Computed values

Al5P2As2Sb (space group R3m, no. 160), at 6 GPa; MACE-MPA-0 (machine-learned potential); average volume per atom: 21.8 A^3/atom
CsLiS (space group P-6m2); PET-OMAD-S (machine-learned potential); average volume per atom: 26.2 A^3/atom
V2TaNbN4 (space group P3m1, no. 156); DFT-PBEsol; enthalpy of formation: -1.01 eV per atom
CrRh2Sn (space group I4/mmm, no. 139); DFT-r2SCAN; N(E) within ~0.4 eV of E_F: 0.508 states/eV per atom; largest single-site spin moment (m_max): 3.222 Bohr magnetons
RhPdCu6 (space group P4/mmm, no. 123); PET-OMat-S (machine-learned potential); incompressibility: 158 GPa
Pb2SnSTe2 (space group P3m1, no. 156), -0.8% biaxial strain in the (0001) plane; DFT-PBEsol; lowest zone-centre optic mode frequency (negative when imaginary): 41.25 cm⁻¹
Ti2NbRhAl4 (space group Pmmm); SevenNet-0 (machine-learned potential) (remark: without LO-TO splitting); highest phonon wavenumber at q = 0 (without LO–TO splitting): 295 cm⁻¹
Y2C3N6 (space group C2/m, no. 12); SG4; average electronic part of the relative permittivity: 4.545; mean long-wavelength refractive index: 2.132
BaSrAs2 (space group P-6m2); DFT-HSE06; calculated minimum direct band gap: 1.314 eV
CuAu-ordered CuAlSe2 (space group P-4m2), +1.6% uniaxial strain along [110], other dimensions held; rVV10; energy difference ΔE with respect to the unstrained lattice: 1.100 meV per atom; uniaxial tensile stress (negative in compression): 0.988 GPa
CaMg3O2S2 (space group C2); SevenNet-l3i5+D3(BJ) (machine-learned potential) (remark: without LO-TO splitting); highest phonon wavenumber at q = 0 (without LO–TO splitting): 526 cm⁻¹
K3Sc3SeS2Te3 (space group Cm); DFT-PBEsol; aggregate compressional wave velocity V_P: 4.302 km/s; polycrystalline transverse sound velocity: 2.507 km/s; θ_D^el: 275.9 K
BaAsH (space group R3m), on the lattice of BaPH; DFT (LDA); calculated VBM–CBM gap: 0.22 eV
ScPdCoGa (space group F-43m, no. 216); DFT-HSE06 (remark: not the ground state); calculated VBM–CBM gap: 0.00 eV
Mn3Pt (space group Pm-3m); DFT-r2SCAN (remark: doubtful); maximum zone-centre phonon frequency ω_max of the modelled cell: 309.4 cm⁻¹
FrRbAg2Te2 (space group P-3m1, no. 164), at 3 GPa; HISS (remark: without LO-TO splitting); highest phonon wavenumber at q = 0 (without LO–TO splitting): 154 cm⁻¹